DFT results

wurtzite GaN (space group P6₃mc), Mg-for-Ga substitution adjacent to a Zn-for-Ga substitution (Mg_Ga–Zn_Ga), net spin 2 μB at charge 0 and 1 μB at charge -1 by HSE06 hybrid DFT (remark: depends on the cell's size; such values missed their lab check) → PL FWHM (0 K, electron capture, initial charge 0) 0.29 eV
diamond cubic Si (space group Fd3̄m), substitutional Ga impurity adjacent to interstitial Mn (Ga_Si–Mnᵢ), net spin 5 μB at charge +1 and 4 μB at charge 0 by DD-r2SCAN (remark: such values missed their lab check) → PL FWHM (0 K, electron capture, initial charge +1) 0.09 eV, photoluminescence linewidth at 0 K for recombination of a valence-band hole with the defect in charge state 0 0.11 eV